Calculated properties

Within r²SCAN, Sr3Y2Si3 in Pc is found to have a mass density of 3.56 g/cm^3, an energy relative to competing phases of 30 meV/atom, a cohesive energy of the solid of 4.05 eV per atom and a total DOS at the Fermi energy of 0.35 per eV per atom.
Within r2SCAN+U, monoclinic bismuth iron oxide (Bi4Fe2O9) in Pc, #7 is found to have a mass density of 8.16 g/cm^3 and an energy relative to competing phases of 63 meV/atom.
Within r2SCAN+rVV10, 1T-Sc2CCl2 is found to have a mass density of 3.18 g/cm^3, an energy relative to competing phases of -58 meV/atom and a cohesive energy of the solid of 5.61 eV per atom.
triclinic CrP2O7 in P-1, #2 was studied in r2SCAN+U, where its mass density equals 3.07 g/cm^3 and its energy relative to competing phases equals 38 meV/atom.
Within r²SCAN, GeIr2O6 in P21/c is found to have a mass density of 10.00 g/cm^3, an energy relative to competing phases of 9 meV/atom, a cohesive energy of the solid of 5.14 eV per atom and a total DOS at the Fermi energy of 0.33 per eV per atom.
Within r2SCAN+rVV10, orthorhombic MnS2 (manganese disulfide) in Pnnm, #58 (no spin) is found to have a mass density of 4.85 g/cm^3, a cohesive energy of the solid of 3.71 eV per atom and a total DOS at the Fermi energy of 1.278 per eV per atom. Experiment gives MnS2 (hauerite (pyrite type), Pa-3) a density of 3.49 g/cm³ (natural mineral, specific gravity).
delafossite AgAlO2 in R-3m was studied in r²SCAN, where its mass density equals 6.29 g/cm^3, its energy relative to competing phases equals -59 meV/atom and its cohesive energy of the solid equals 5.22 eV per atom.
Within r²SCAN, BiCu3O6 in Cmmm is found to have a mass density of 7.36 g/cm^3, an energy relative to competing phases of 95 meV/atom, a cohesive energy of the solid of 3.82 eV per atom and a total DOS at the Fermi energy of 0.24 per eV per atom.
Within r²SCAN, tetragonal vanadium manganese carbide (VMnC) in P4/nmm, #129 is found to have a mass density of 6.01 g/cm^3, an energy relative to competing phases of 43 meV/atom, a cohesive energy of the solid of 5.55 eV per atom and a total DOS at the Fermi energy of 0.35 per eV per atom.
orthorhombic Na-Mg compound NaMg4 in Pbcm, #57 was studied in r²SCAN, where its mass density equals 1.56 g/cm^3, its energy relative to competing phases equals 10 meV/atom, its cohesive energy of the solid equals 1.57 eV per atom and its total DOS at the Fermi energy equals 0.38 per eV per atom.
Within r2SCAN+rVV10, orthorhombic CrMnAsF in Pmmn, #59 is found to have a mass density of 5.86 g/cm^3, an energy relative to competing phases of 81 meV/atom, a cohesive energy of the solid of 4.02 eV per atom and a total DOS at the Fermi energy of 0.31 per eV per atom.
Within r²SCAN, rhombohedral Mg-Tc-Ru-In compound Mg3TcRuIn5 in R3m, #160 (no spin) is found to have a mass density of 5.84 g/cm^3 and a cohesive energy of the solid of 3.09 eV per atom.
Within r²SCAN, ZrTa2Zn in P4/nmm is found to have a mass density of 11.82 g/cm^3, an energy relative to competing phases of 15 meV/atom, a cohesive energy of the solid of 5.92 eV per atom and a total DOS at the Fermi energy of 0.73 per eV per atom.
tetragonal copper chromium fluoride (CuCrF8) in I4/m, #87 was studied in r2SCAN+D4, where its mass density equals 3.30 g/cm^3 and its energy relative to competing phases equals 21 meV/atom.
Au2RuSe3 in P1 was studied in r2SCAN+rVV10, where its mass density equals 9.81 g/cm^3, its energy relative to competing phases equals 67 meV/atom, its cohesive energy of the solid equals 3.98 eV per atom and its total DOS at the Fermi energy equals 0.11 per eV per atom.
triclinic iridium tungsten selenide (IrWSe5) in P-1, #2 was studied in r2SCAN+rVV10, where its mass density equals 8.74 g/cm^3, its energy relative to competing phases equals 70 meV/atom, its cohesive energy of the solid equals 4.60 eV per atom and its total DOS at the Fermi energy equals 0.29 per eV per atom.